First-principles data

Calculations on TiHfMnO$_6$ in P4$_2$nm with r2SCAN+U shifted to the HSE06 gap yield a theoretical absorption onset energy minus bandgap of 0.65 eV, a direct absorption onset at α = 10 μm⁻¹ of 3.48 eV, a direct absorption coefficient at 589 nm of 0.00 per μm and a photovoltaic efficiency limit of a 0.5 μm film from direct optical transitions of 3.3 %.